Computed values

| Formula | Symmetry | Method | Result |
|---|---|---|---|
| Dy2PdGe6 | Cmce, no. 64 | r2SCAN | PDOS(EF) of dysprosium 5d orbitals per eV per atom of Dy 0.32; PDOS(EF) of palladium 4d orbitals per eV per atom of Pd 0.15; PDOS(EF) of germanium 4s orbitals per eV per atom of Ge 0.019; PDOS(EF) of germanium 4p orbitals per eV per atom of Ge 0.11 |
| V6Mo5Fe | Immm | r2SCAN | PDOS(EF) of vanadium 3d orbitals per eV per atom of V 0.53; PDOS(EF) of molybdenum 4d orbitals per eV per atom of Mo 0.44; PDOS(EF) of iron 3d orbitals per eV per atom of Fe 0.56 |
| Hf2V3Ge4 | P2_1/c, no. 14 | r2SCAN | PDOS(EF) of hafnium 5d orbitals per eV per atom of Hf 0.36; PDOS(EF) of vanadium 3d orbitals per eV per atom of V 1.13; PDOS(EF) of germanium 4s orbitals per eV per atom of Ge 0.005; PDOS(EF) of germanium 4p orbitals per eV per atom of Ge 0.076 |
| W2CoPt8 | C2/m, no. 12 | r2SCAN | PDOS(EF) of tungsten 5d orbitals per eV per atom of W 1.02; PDOS(EF) of cobalt 3d orbitals per eV per atom of Co 0.58; PDOS(EF) of platinum 5d orbitals per eV per atom of Pt 0.58 |
| Ta2VB4 | Immm, no. 71 | r2SCAN | PDOS(EF) of tantalum 5d orbitals per eV per atom of Ta 0.44; PDOS(EF) of vanadium 3d orbitals per eV per atom of V 1.22; PDOS(EF) of boron 2p orbitals per eV per atom of B 0.062 |
| TiCuAuIn | F-43m, no. 216 | r2SCAN | PDOS(EF) of titanium 3d orbitals per eV per atom of Ti 1.14; PDOS(EF) of copper 3d orbitals per eV per atom of Cu 0.052; PDOS(EF) of gold 5d orbitals per eV per atom of Au 0.11; PDOS(EF) of indium 5s orbitals per eV per atom of In 0.012; PDOS(EF) of indium 5p orbitals per eV per atom of In 0.18 |
| YPdAs | P6_3/mmc, no. 194 | r2SCAN | PDOS(EF) of yttrium 4d orbitals per eV per atom of Y 0.52; PDOS(EF) of palladium 4d orbitals per eV per atom of Pd 0.056; PDOS(EF) of arsenic 4s orbitals per eV per atom of As 0.008; PDOS(EF) of arsenic 4p orbitals per eV per atom of As 0.069 |
| YAg6Ga2 | P4/mmm, no. 123 | r2SCAN | PDOS(EF) of yttrium 4d orbitals per eV per atom of Y 0.95; PDOS(EF) of silver 4d orbitals per eV per atom of Ag 0.056; PDOS(EF) of gallium 4s orbitals per eV per atom of Ga 0.061; PDOS(EF) of gallium 4p orbitals per eV per atom of Ga 0.54 |
| Ti3Si | Cmcm, no. 63 | r2SCAN | PDOS(EF) of titanium 3d orbitals per eV per atom of Ti 0.52; PDOS(EF) of silicon 3p orbitals per eV per atom of Si 0.075 |
| HfNb3Co8 | R3m, no. 160 | r2SCAN | PDOS(EF) of hafnium 5d orbitals per eV per atom of Hf 0.56; PDOS(EF) of niobium 4d orbitals per eV per atom of Nb 0.89; PDOS(EF) of cobalt 3d orbitals per eV per atom of Co 0.55 |
| Mg3Au2Zn2P4 | P-3m1 | r2SCAN | PDOS(EF) of gold 5d orbitals per eV per atom of Au 0.048; PDOS(EF) of zinc 3d orbitals per eV per atom of Zn 0.001; PDOS(EF) of phosphorus 3p orbitals per eV per atom of P 0.067 |
| ScHf3 | Pmmn, no. 59 | r2SCAN | PDOS(EF) of scandium 3d orbitals per eV per atom of Sc 0.50; PDOS(EF) of hafnium 5d orbitals per eV per atom of Hf 0.63 |
| UNiRuPt | Pmmm, no. 47 | r2SCAN | PDOS(EF) of uranium 6d orbitals per eV per atom of U 0.12; PDOS(EF) of uranium 5f orbitals per eV per atom of U 2.28; PDOS(EF) of nickel 3d orbitals per eV per atom of Ni 0.44; PDOS(EF) of ruthenium 4d orbitals per eV per atom of Ru 0.24; PDOS(EF) of platinum 5d orbitals per eV per atom of Pt 0.21 |
| SrLa2Zn | P4mm, no. 99 | r2SCAN | PDOS(EF) of strontium 4d orbitals per eV per atom of Sr 0.70; PDOS(EF) of lanthanum 5d orbitals per eV per atom of La 1.07; PDOS(EF) of lanthanum 4f orbitals per eV per atom of La 0.12; PDOS(EF) of zinc 3d orbitals per eV per atom of Zn 0.009 |
| V6IrPt | Pm-3, no. 200 | r2SCAN | PDOS(EF) of vanadium 3d orbitals per eV per atom of V 1.10; PDOS(EF) of iridium 5d orbitals per eV per atom of Ir 0.31; PDOS(EF) of platinum 5d orbitals per eV per atom of Pt 0.47 |
| YCo | R-3m | r2SCAN+rVV10 | PDOS(EF) of yttrium 4d orbitals per eV per atom of Y 0.66; PDOS(EF) of cobalt 3d orbitals per eV per atom of Co 0.32 |
| Sc8C3N | R-3m | r2SCAN | PDOS(EF) of scandium 3d orbitals per eV per atom of Sc 0.56; PDOS(EF) of carbon 2p orbitals per eV per atom of C 0.024; PDOS(EF) of nitrogen 2p orbitals per eV per atom of N 0.010 |
| Nb3Ni20B6 | Fm-3m | r2SCAN | PDOS(EF) of niobium 4d orbitals per eV per atom of Nb 0.74; PDOS(EF) of nickel 3d orbitals per eV per atom of Ni 0.69; PDOS(EF) of boron 2p orbitals per eV per atom of B 0.28 |
| SrNiN | Pnma, no. 62 | r2SCAN | PDOS(EF) of strontium 4d orbitals per eV per atom of Sr 0.018; PDOS(EF) of nickel 3d orbitals per eV per atom of Ni 0.11; PDOS(EF) of nitrogen 2p orbitals per eV per atom of N 0.061 |
| YAu2ZnGa2 | P-3m1 | r2SCAN | PDOS(EF) of yttrium 4d orbitals per eV per atom of Y 0.99; PDOS(EF) of gold 5d orbitals per eV per atom of Au 0.11; PDOS(EF) of zinc 3d orbitals per eV per atom of Zn 0.010; PDOS(EF) of gallium 4s orbitals per eV per atom of Ga 0.027; PDOS(EF) of gallium 4p orbitals per eV per atom of Ga 0.48 |
| Sr5Ga9 | Cmcm | r2SCAN | PDOS(EF) of strontium 4d orbitals per eV per atom of Sr 0.20; PDOS(EF) of gallium 4s orbitals per eV per atom of Ga 0.022; PDOS(EF) of gallium 4p orbitals per eV per atom of Ga 0.20 |
| ScNi2In2 | P4/nmm, no. 129 | r2SCAN | PDOS(EF) of scandium 3d orbitals per eV per atom of Sc 0.85; PDOS(EF) of nickel 3d orbitals per eV per atom of Ni 0.45; PDOS(EF) of indium 5s orbitals per eV per atom of In 0.039; PDOS(EF) of indium 5p orbitals per eV per atom of In 0.40 |
| Y8GaP3Se4 | R-3m, no. 166 | r2SCAN | PDOS(EF) of yttrium 4d orbitals per eV per atom of Y 0.41; PDOS(EF) of gallium 4s orbitals per eV per atom of Ga 0.002; PDOS(EF) of gallium 4p orbitals per eV per atom of Ga 0.35; PDOS(EF) of phosphorus 3p orbitals per eV per atom of P 0.058; PDOS(EF) of selenium 4p orbitals per eV per atom of Se 0.067 |
| MgHfPd2Cu2Al2 | P-4m2, no. 115 | r2SCAN | PDOS(EF) of hafnium 5d orbitals per eV per atom of Hf 0.97; PDOS(EF) of palladium 4d orbitals per eV per atom of Pd 0.22; PDOS(EF) of copper 3d orbitals per eV per atom of Cu 0.12; PDOS(EF) of aluminum 3p orbitals per eV per atom of Al 0.42 |